formula & system & functional & remark & result \\
\hline
Si(100)-(2×1), with one F on each dimer atom & etch step (*Si)2CF2 + HF(g) → (*Si)CHF2 + *SiF (HF breaking the C-Si back bond; once the site has reacted with 1 F2; C in place of the reacting Si atom), 1.18 nm² cell & r2SCAN+rVV10 & its k-points omit Γ, so the gap may be too wide & highest occupied level of the slab relative to the vacuum level before reaction -6.80 eV; vacuum-aligned LUMO level of the starting slab -5.35 eV \\
hydroxylated α-cristobalite SiO$_2$(101) (4.9 OH/nm², single silanols) & etch step (*O)3Ge(OH) + HF(g) → (*O)3GeF + H2O(g) (HF replacing OH; Ge in place of the reacting Si atom), 1.63 nm² cell & r2SCAN+rVV10 & - & slab HOMO energy vs. vacuum after reaction, with any gas-phase product removed -8.28 eV; E$_{LUMO}$ of the reacted slab (E$_{vac}$ = 0, any gas product removed) -1.99 eV; post-reaction outward dipole of the simulation cell minus that of the pre-reaction surface (any gas-phase product excluded) 0.00 e Å \\